Simulation summary

Compound, System, Method, Remark, Result
"dried non-crystalline SiO2 featuring exposed, strained Si sites and free OH groups at an areal density of 1.4 nm⁻²", "reaction [C2H6N]* + Ru(tmm)(CO)3 → [C2H6N]Ru(tmm)(CO)2* + CO (Ru(tmm)(CO)3 = tricarbonyl(trimethylenemethane)ruthenium) at a full inhibitor layer of (dimethylamino)trimethylsilane (bound by SiMe3(NMe2) → SiC3H9* + C2H6N*; 0.7 per nm²), 10 Pa gas pressure, 1.45 nm² cell", transition-state theory on ωB97M-V//r²SCAN+rVV10, not checked against measurements; an unconfirmed saddle; one patch of a glass that a learned potential made; the slab has a lower form; with estimated vibrations, decadic logarithm of the rate coefficient in s⁻¹ for reaction out of the adsorbed state at 250 °C -8.0
"TiN (100), bare", "reaction [C5H7N2]* + Mo(CO)6 → [C5H7N2]Mo(CO)5* + CO at a full inhibitor layer of 1,3-dimethylimidazol-2-ylidene (bound by IMe → C5H7N2* + ½ H2; 3.4 per nm²), in-plane cell area 1.78 nm²", r²SCAN+rVV10, "not checked against measurements; from a constrained structure, not a true saddle; its electronic state is in doubt; the adsorbed precursor is ionized, so this holds only at about one per cell", "ETS − EIS, with the adsorbed state as initial state (IS) 3.35 eV"
amorphous HfO2 with 6.7 OH per nm², "reaction O-H* + ZrCp(NMe2)3 → O-Zr(C5H5)(NMe2)2* + HNMe2 (ZrCp(NMe2)3 = (cyclopentadienyl)tris(dimethylamido)zirconium) at a full inhibitor layer of butanethiol (bound by BuSH + OH* → C4H9S* + H2O; 3.3 per nm²), 1.19 nm² cell", ωB97M-V//r²SCAN+rVV10, "not checked against measurements; a surface atom is drawn up, over an unknown barrier; one patch of a glass that a learned potential made", ΔE_rxn (separated reactants → adsorbed products) -0.37 eV; energy of the separated products relative to the separated reactants 0.03 eV
clean Ru(0001) surface, "reaction [C4H9S]* + Ru(acac)3 → acac* + [C4H9S]Ru(acac)2 (Ru(acac)3 = tris(acetylacetonato)ruthenium) at a full inhibitor layer of butanethiol (bound by BuSH → C4H9S* + ½ H2; 5.7 per nm²), less one molecule per cell,, 10 Pa gas pressure, 1.57 nm² cell", transition-state theory on optB88-vdW//r²SCAN+rVV10, "not checked against measurements; a structure isn't fully relaxed; a surface atom is drawn up, over an unknown barrier; from a constrained structure, not a true saddle; with estimated vibrations", decadic logarithm of the rate coefficient in s⁻¹ for reaction out of the adsorbed state at 250 °C -50.3
clean W(110) surface, "reaction LaCp3 → LaCp3* (between the inhibitors; LaCp3 = tris(cyclopentadienyl)lanthanum) at a full inhibitor layer of (dimethylamino)trimethylsilane (bound by SiMe3(NMe2) → SiC5H14N* + ½ H2; 2.0 per nm²), 10 Pa gas pressure, 1.48 nm² cell", transition-state theory on r²SCAN+rVV10, "not checked against measurements; from a constrained structure, not a true saddle; may include the layer's own decomposition; other bonds change too; the inhibitors move aside, over an unknown barrier; the product can fall back, so it assumes a further step that takes 1 s; the top is only an upper limit; the top may be a constrained point on the way into the layer; with estimated vibrations", "log10(r_net / s⁻¹) per site at 150 °C, competing reactions neglected 4.1"